Calculations on WVS2Se2 [Pm] with HSE06+D3(BJ) yield a maximum atom-resolved spin moment of 1.141 Bohr magnetons. Calculations on a sheet of CoO8Cl2 [R-3] (1 layer) with r2SCAN yield a maximum atom-resolved spin moment of 2.710 Bohr magnetons. With HISS, we obtain for the (11-20) surface plane of PbMn2Cl6 [P-31m] (6.4 Å slab) (remark: doubtful: the result may have an error that comes from the set-up or the analysis) a maximum atom-resolved spin moment of 4.564 Bohr magnetons. Calculations on substitutional Mn on the Ti site in Ruddlesden-Popper Sr2TiO4 (site fraction 1/5) with r2SCAN+rVV10 (remark: doubtful: differences from other cells or methods may come from unequal k-meshes, smearings or other settings) yield a maximum atom-resolved spin moment of 2.575 Bohr magnetons. Calculations on Na2NiVF7 [Imma] with r2SCAN (remark: not the ground state) yield a maximum atom-resolved spin moment of 1.753 Bohr magnetons. Calculations on a thin film exposing the (100) face of Na3CrO4 (thickness ≈ 10 Å, indices referred to the ordered cell, Se substituted for the outermost O) with r2SCAN yield a maximum atom-resolved spin moment of 1.179 Bohr magnetons. With SCAN+rVV10, we obtain for Gd3YSc4O12 [Pm] a maximum atom-resolved spin moment of 6.836 Bohr magnetons. With PBEsol, we obtain for TiGa13Al2As16 [R3] a maximum atom-resolved spin moment of 0.580 Bohr magnetons. With r2SCAN+D3(BJ)-ATM, we obtain for the (11-20) surface plane of BaOsF6 [R-3] (7.5 Å slab) a maximum atom-resolved spin moment of 1.149 Bohr magnetons. With r2SCAN, we obtain for VTaO4 [C2/m] a maximum atom-resolved spin moment of 1.560 Bohr magnetons. With PBEsol+U+SOC, we obtain for LaFeF6 [Fm-3m] a maximum atom-resolved spin moment of 4.447 Bohr magnetons and a largest orbital moment magnitude on any atom of 0.010 Bohr magnetons. With r2SCAN, we obtain for the (010) surface plane of Ag2Cr2SiS6 [C2/m] (5.1 Å slab) (remark: not the ground state) a maximum atom-resolved spin moment of 3.060 Bohr magnetons.